Calculated properties

| crystal | system | theory | remark | O-C bond distance [angstrom] | interatomic distance of the O-Si bond (adsorbate to substrate) [angstrom] | height along the surface normal, measured from the adsorbate-free slab's topmost heavy atom [angstrom] |
|---|---|---|---|---|---|---|
| dried non-crystalline SiO2 with strained, surface-exposed Si and free OH at an areal density of 1.4 nm⁻² | O atom (in C4H8O; bonded to C, and to Si of the surface) of reacted butanal (inserted into a surface Si-O bond), coverage 0.69 × 10¹⁴ cm⁻² | r²SCAN+rVV10 | one small patch, and a learned potential made the glass; the surface is metastable, as it has a lower form; other products may be lower | 1.43 | 1.63 | -1.7 |